{"compound": "AlGaSb₂(110)–In interface", "method": "DFT (r2SCAN)", "interfacial energy per unit area (γ_int) [J/m2]": 0.26}